Calculated properties

[r2SCAN0] Ta₂S₅ (space group C2/c): theoretical E_gap = 1.7 eV
[revPBE0] RbYIn₂Br₆ (space group R3), +1.6% biaxial strain parallel to (101̄0), zero out-of-plane strain: theoretical E_gap = 5.0 eV